cubic Cu₂O₃ (dicopper trioxide) in Pn3̄m, same cell size and shape as Ag₂O₃ by PBEsol => total magnetic moment per atom 0.00 Bohr magnetons per atom
monoclinic Cr₄HfVC₄ in C2/m by LDA => total magnetic moment per atom 0.00 Bohr magnetons per atom
tetragonal LaYFe₂O₆ in P4/mmm by RPBE => total magnetic moment per atom 0.60 Bohr magnetons per atom
cubic Co (cobalt metal) in Fm3̄m by LDA (VWN) => total magnetic moment per atom 1.61 Bohr magnetons per atom; vs observed: saturation moment per atom 1.753 μB (fcc, 0 K)
orthorhombic MnCoPdNi in Pmm2, (001) plane strained biaxially by -1% by LDA => total magnetic moment per atom 1.22 Bohr magnetons per atom
monoclinic CuVTiO₄ in C2/m by r2SCAN => total magnetic moment per atom 0.00 Bohr magnetons per atom
monoclinic FeMgO₂ in C2/m by PBEsol (remark: not the ground state) => total magnetic moment per atom 0.00 Bohr magnetons per atom
hexagonal VReSe₄ in P6̄m2 by r2SCAN => total magnetic moment per atom 0.26 Bohr magnetons per atom
CaCu5-type LaCo₅ by MS2 => total magnetic moment per atom 1.25 Bohr magnetons per atom; vs observed: saturation moment per atom 1.21 μB
double perovskite Ba₂MnMoO₆ by r2SCAN => total magnetic moment per atom 0.50 Bohr magnetons per atom
YMnCo in Imma, +2% biaxial strain in the (001) plane by PBEsol => total magnetic moment per atom 0.86 Bohr magnetons per atom
monoclinic HfVO₄ in P2₁/c by PBEsol => total magnetic moment per atom 0.17 Bohr magnetons per atom